[r2SCAN on HSE06 geometries] MgO [Fm-3m], Rh on Mg's site, charge 0, spin 1/2, about D4h symmetry, nucleus: Mg with 6 O at 1.98 to 2.12 Å, 4.26 Å from the atom with the most spin, mean of 2 alike (remark: the isotropic part lacks core polarization): ²⁵Mg isotropic hyperfine coupling constant = -5.21 MHz, ²⁵Mg axial hyperfine parameter b (A∥ = a + 2b) = -0.47 MHz